DFT results

compound  system  method  remark  harmonic normal-mode frequency [cm⁻¹]
(0001) surface of β-Si3N4 bearing 6.0 NH2 and 6.0 NH per square nanometer  band of the twist of NH2 bonded to Hf and Si (mixed with the wag of NH2 bonded to Hf and Si; the higher in wavenumber of 2 such; one mode per cell) at the reacting site after the step N-HfCl3* + NH3 → N-HfCl2(NH2)* + HCl (earlier: HfCl4 binds at N-H and loses Cl as HCl), 1.5 nm² surface cell  r2SCAN+rVV10  such values missed their lab check in r2SCAN+rVV10; the product may have lower forms  1101
α-cristobalite SiO2(101) with 4.9 single silanols per nm²  band of the torsion of OH bonded to Si (mixed with the Si-O stretch of OH bonded to Hf and Si; one mode per cell) at the reacting site before the step Hf-O-H* + SiH3(NiPr2) → Hf-O-SiH3* + HNiPr2 (earlier: HfCl4 binds at O-H and loses Cl as HCl, then H2O replaces the grafted group's Cl with OH, releasing HCl (three times)), 1.6 nm² cell  rev-vdW-DF2  such values missed their lab check in r2SCAN+rVV10  814